Simulation summary

| compound | space group | system | functional | remark | result |
|---|---|---|---|---|---|
| monoclinic CoGe4NiPd2 | Pm | P = 3 GPa | DFT-PBE | - | density of states within about 0.2 eV of the Fermi level 0.306 states/eV per atom |
| cubic AlInO3 | Pm-3m | - | r2SCAN+rVV10 | - | density of states within about 0.2 eV of the Fermi level 0.160 states/eV per atom; shear modulus (Hill average) 106.2 GPa; Young's modulus (Hill average) 272.6 GPa; elastic constant C11 334.9 GPa; elastic constant C12 147.9 GPa; elastic constant C44 115.6 GPa |
| hexagonal close-packed elemental tin | - | - | DFT (LDA) | - | density of states within about 0.2 eV of the Fermi level 0.524 states/eV per atom; mean Fermi velocity 12.00 10⁵ m/s |
| trigonal Ga2NSb | P3m1 | - | DFT-r2SCAN | - | density of states within about 0.2 eV of the Fermi level 0.357 states/eV per atom |
| C15 W2Zr | - | -3.6% biaxial strain in (001), no Poisson relaxation | DFT (LDA) | - | density of states within about 0.2 eV of the Fermi level 0.461 states/eV per atom |
| NiAg2 | I4/mmm | - | DFT-PBEsol | doubtful | density of states within about 0.2 eV of the Fermi level 0.664 states/eV per atom |
| trigonal AuNiSn2 | P-3m1 | in the PtAuSn2 lattice | DFT-PBE | - | density of states within about 0.2 eV of the Fermi level 0.550 states/eV per atom; mean Fermi velocity 6.387 10⁵ m/s |
| Co2NiCu | P-6m2 | - | DFT-PBE | - | density of states within about 0.2 eV of the Fermi level 0.955 states/eV per atom; mean Fermi velocity 3.089 10⁵ m/s; spin polarisation near the Fermi level -65.81 %; largest spin moment on one atom 1.670 μB; Drude plasma energy (mean over directions) 6.034 eV; Drude plasma energy (in the basal plane) 6.334 eV |
| rutile tungsten(IV) oxide | - | - | DFT (LDA) | doubtful | density of states within about 0.2 eV of the Fermi level 0.265 states/eV per atom |
| orthorhombic Fe5Mn3 | Cmm2 | P = 12 GPa | DFT-PBEsol | - | density of states within about 0.2 eV of the Fermi level 1.308 states/eV per atom; spin polarisation near the Fermi level 38.74 %; largest spin moment on one atom 2.048 μB |
| orthorhombic N2TaW | Pmm2 | in the VWN2 lattice | DFT-PBEsol | - | density of states within about 0.2 eV of the Fermi level 0.336 states/eV per atom |
| ZrWMo2N4 | P2/m | +1.5% uniaxial strain along [010] | DFT-PBEsol | - | density of states within about 0.2 eV of the Fermi level 0.448 states/eV per atom; energy relative to the unstrained cell 2.962 meV/atom; uniaxial stress, positive in tension 5.991 GPa |
| LaNi4Cu | P-6m2 | - | optB88-vdW | - | density of states within about 0.2 eV of the Fermi level 0.926 states/eV per atom; spin polarisation near the Fermi level -29.63 %; largest spin moment on one atom 0.157 μB |
| hexagonal SiC (carborundum) | P-6m2 | - | GFN1-xTB (tight binding) | - | density of states within about 0.2 eV of the Fermi level 0.405 states/eV per atom; mean Fermi velocity 5.684 10⁵ m/s; energy relative to the Cm structure 687.7 meV/atom |
| alpha′-Ag3In | Pm-3m | P = 5 GPa | DFT-PBE | doubtful | density of states within about 0.2 eV of the Fermi level 0.300 states/eV per atom |
| CsLaSn2S6 | P4/mmm | - | WC | - | density of states within about 0.2 eV of the Fermi level 0.191 states/eV per atom |
| MoC | P63/mmc | on the lattice of MoN | DFT-PBEsol | - | density of states within about 0.2 eV of the Fermi level 0.343 states/eV per atom; mean Fermi velocity 4.408 10⁵ m/s |
| rhombohedral C2NbTa | R-3m | - | LAK | - | density of states within about 0.2 eV of the Fermi level 0.321 states/eV per atom; mean Fermi velocity 7.782 10⁵ m/s |
| monoclinic Ge2NiSi2Ta | C2 | P = 5 GPa | DFT-r2SCAN | - | density of states within about 0.2 eV of the Fermi level 0.595 states/eV per atom |
| tetragonal CoGe3Si3W2 | I4mm | - | optB88-vdW | - | density of states within about 0.2 eV of the Fermi level 0.261 states/eV per atom |
| Li3Ag5 | P3m1 | - | WC | - | density of states within about 0.2 eV of the Fermi level 0.330 states/eV per atom |
| tetragonal AlBa2Se6Ta | P4/mmm | P = 3 GPa | DFT-r2SCAN | - | density of states within about 0.2 eV of the Fermi level 0.167 states/eV per atom |
| δ′-dititanium nitride | - | -0.8% isotropic strain within the (001) plane | DFT (LDA) | - | density of states within about 0.2 eV of the Fermi level 0.405 states/eV per atom |
| cubic CoTi | Pm-3m | in the CoAl lattice | DFT-r2SCAN | - | density of states within about 0.2 eV of the Fermi level 0.617 states/eV per atom; spin polarisation near the Fermi level 65.79 %; largest spin moment on one atom 1.094 μB |
| tetragonal Cu3Se2 | P-421m | applied [001]–[110] shear of +4.5% | DFT-PBEsol | - | density of states within about 0.2 eV of the Fermi level 0.781 states/eV per atom; energy relative to the unstrained cell 2.264 meV/atom |
| monoclinic ReS4Sn | P2/m | P = 2 GPa | DFT (LDA) | doubtful: the average over energy may be far from the value at the Fermi level itself, and can even change the other way | density of states within about 0.2 eV of the Fermi level 0.617 states/eV per atom |
| Sn2HgSeTe2 | P-3m1 | - | WC | - | density of states within about 0.2 eV of the Fermi level 0.380 states/eV per atom |
| Al (aluminium) | - | uniaxial [111] strain of +2% | DFT-r2SCAN | - | density of states within about 0.2 eV of the Fermi level 0.366 states/eV per atom; mean Fermi velocity 15.60 10⁵ m/s |
| trigonal Al2C2TaZr3 | P3m1 | - | DFT-PBE | - | density of states within about 0.2 eV of the Fermi level 0.363 states/eV per atom |
| hexagonal BiGaIIn | P63mc | - | vdW-DF-cx | doubtful | density of states within about 0.2 eV of the Fermi level 0.094 states/eV per atom |
| OsIrS4 | P2/m | - | DFT-PBE | - | density of states within about 0.2 eV of the Fermi level 0.888 states/eV per atom |
| romarchite (tin(II) oxide) | - | -0.75% isotropic strain within the (001) plane | LDA (VWN) | - | density of states within about 0.2 eV of the Fermi level 0.038 states/eV per atom |